Simulation summary

At the HSE06+D3(BJ) level, 1T-VSe2 in P-3m1, No. 164 shows a V/N of 19.0 A^3/atom.
According to r2SCAN, Pb3Ge2Sn in Imm2, No. 44 has a calculated density of 7.190 g cm⁻³, an avg. NN distance rNN of 2.745 Å, a unit-cell parameter a of 4.413 Å, a cell parameter along the b axis of 4.613 Å, a lattice parameter c of 20.09 Å and a mean Pb-site bond distance (CN = 4) of 2.887 Å.
According to r2SCAN, Sc2BiO2 in I4/mmm, No. 139 (on the lattice of Y2BiO2) has a DOS near EF (about ±0.2 eV) of 0.142 states/eV per atom.
According to LDA (VWN), Ni2CuGa in P4/mmm, No. 123 (on the lattice of Pt2CuGa) has a DOS near EF (about ±0.2 eV) of 0.364 states/eV per atom and a largest single-site spin moment (m_max) of 0.000 μB.
According to LDA, TiZrTaSe6 in P3m1, No. 156 (+1.5% biaxial strain in the (0001) plane, other dimensions held) has a DOS near EF (about ±0.2 eV) of 0.426 states/eV per atom, a strain energy of 4.520 meV/atom and a mean in-plane stress (negative in compression) of 2.263 GPa.
At the Stillinger-Weber (force field) level, Hg3SSe2 in Cmc21, No. 36 shows a bulk modulus B of 57 GPa.
According to sX-LDA, BaSrZnSeO6 in F-43m, No. 216 has a CBM effective mass of 0.26 m_0.
At the PBEsol level, Li3NbO4 in Imm2 shows a calculated density of 1.965 g cm⁻³, an avg. NN distance rNN of 1.864 Å, a unit-cell parameter a of 5.768 Å, a cell parameter along the b axis of 6.848 Å, a lattice parameter c of 7.605 Å and a mean first-shell distance at the Li site of 1.946 Å.
At the r2SCAN level, IrRhPt4Al4 in C2/m, No. 12 shows a DOS near EF (about ±0.4 eV) of 0.225 states/eV per atom, a highest Gamma-point phonon wavenumber of the calculated cell of 403.8 cm-1 and an enthalpy of mixing ΔH_mix from the P-3m1 end members RhPt2Al2 and IrPt2Al2 of 0.321 meV/atom.
According to SevenNet-0 (machine-learned potential), SrNi in P63/mmc has a min. optical phonon freq. at Γ (imag. as negative) of 31.95 cm-1.
At the PBEsol level, Zr2AgCu in P4mm, No. 99 shows a V/N of 18.1 A^3/atom.
At the PBEsol level, MnPd2PtO6 in Cmmm, No. 65 (+1.5% biaxial strain in the (001) plane) shows a DOS near EF (about ±0.2 eV) of 0.417 states/eV per atom, a spin polarisation in the vicinity of the Fermi level of -43.74 %, a largest single-site spin moment (m_max) of 3.265 μB, a strain energy of 2.258 meV/atom and a mean in-plane stress (negative in compression) of 2.225 GPa.
According to r2SCAN, Ag2S in P212121, No. 19 has a calculated density of 7.503 g cm⁻³, an avg. NN distance rNN of 2.573 Å, a unit-cell parameter a of 4.333 Å, a cell parameter along the b axis of 6.916 Å, a lattice parameter c of 7.321 Å and a mean S-site bond distance (CN = 6) of 2.663 Å. Experimentally, Ag2S (acanthite, P21/c) has a density of 7.2 g/cm³.
According to PBEsol, InGa3Al2P6 in P3m1, No. 156 has a speed of sound (shear waves, polycrystal) of 3.467 km s⁻¹ and a Debye temperature from elastic wave velocities of 415.9 K.
At the r2SCAN level, TiRh2Ge in I4/mmm, No. 139 shows a calculated density of 9.623 g cm⁻³, an avg. NN distance rNN of 2.673 Å and an average distance d_avg from Ge to the 12 nearest atoms of 2.715 Å.
According to PET-MAD-S 1.6 (machine-learned potential), HfTi3Ga4Sb4 in I4mm, No. 107 has a formation enthalpy of -0.37 eV atom⁻¹.
According to HSE06, MgSn2S3 in P-3m1, No. 164 (remark: doubtful: it includes the strain energy of another functional's geometry) has a formation enthalpy of -0.68 eV atom⁻¹.
According to PET-OMAD-S (machine-learned potential), MgNi2Al in P4/mmm, No. 123 has a V/N of 12.5 A^3/atom.
According to PET-OMAD-S (machine-learned potential), BaSn3Te4 in Pm-3m, No. 221 has a bulk modulus B of 38 GPa.
According to MACE-MPA-0 (machine-learned potential), LaIrGa5 in P4/mmm, No. 123 has a formation enthalpy of -0.57 eV atom⁻¹.
According to HSE06, Hf3ZrTi2N6 in P4/mmm, No. 123 has a calculated band gap of 0.00 eV.
At the r2SCAN+SOC level, Nb7Au in P4/mmm, No. 123 shows a V/N of 17.9 A^3/atom.
At the rigid-ion Morse (force field) level, orthorhombic tridymite (SiO2) in C2221, No. 20 (+1% biaxial strain in the (100) plane) shows a strain energy of 0.862 meV/atom and a mean in-plane stress (negative in compression) of 0.964 GPa.
According to PBEsol, Ru2NiCu in R-3m, No. 166 (remark: without LO-TO splitting) has a top zone-centre optical mode of 267 cm-1.